Computed values

formula	space group	case	theory	result	experiment
ordered Cs<sub>0.5</sub>K<sub>0.5</sub>BeBr<sub>3</sub>	Cm, monoclinic	under biaxial strain of -1.5% in the (100) plane	MN12-SX	calculated smallest direct gap 4.972 eV	-
IrLaH<sub>6</sub>	R-3m, rhombohedral	under biaxial strain of +1.2% in the (11-20) plane	r²SCAN	calculated smallest direct gap 3.346 eV	-
Si4GeSn3	Pmm2	-	HISS	calculated smallest direct gap 0.764 eV	-
GePtS<sub>2</sub>Se<sub>2</sub>	Imm2, orthorhombic	-	HSE06	calculated smallest direct gap 1.193 eV	-
ordered Sn<sub>0.1</sub>Ge<sub>0.3</sub>Si<sub>0.6</sub>	I-4m2, tetragonal	-3% axial strain along [110] at fixed cross-section	PBE0	calculated smallest direct gap 1.413 eV; energy relative to the unstrained structure 9.141 meV atom⁻¹; axial stress under uniaxial loading (tensile positive) -4.461 GPa	-
HfZrS4	P-3m1	-	MN12-SX	calculated smallest direct gap 2.530 eV	-
Sr<sub>3</sub>Ba<sub>3</sub>As<sub>2</sub>PBr<sub>3</sub>	Cm, monoclinic	-	N12-SX	calculated smallest direct gap 2.136 eV	-
NaBaLaBr6	P3	-	HSE06	calculated smallest direct gap 5.150 eV; G<sub>VRH</sub> 12.92 GPa; polycrystalline Young's modulus (Hill) 33.69 GPa; elastic constant C<sub>11</sub> 42.51 GPa; elastic constant C<sub>12</sub> 19.29 GPa; elastic constant C<sub>13</sub> 22.98 GPa	-
AlYO<sub>3</sub>	Imma, orthorhombic	-3% axial strain in the [100] direction	HSE06	calculated smallest direct gap 6.010 eV	-
Ga<sub>2</sub>O<sub>3</sub>	R-3, rhombohedral	-	evGW@r²SCAN	calculated smallest direct gap 5.722 eV	Ga2O3 (β, C2/m): smallest direct gap 4.9 eV (ARPES)
PtSn<sub>2</sub>Se<sub>6</sub>	P-31m, trigonal	under biaxial strain of +1.5% in the (0001) plane, other dimensions fixed	HSE06	calculated smallest direct gap 1.664 eV	-
InCuGeS<sub>4</sub>	I-4, tetragonal	under biaxial strain of +2% in the (100) plane	r²SCAN	calculated smallest direct gap 1.410 eV	-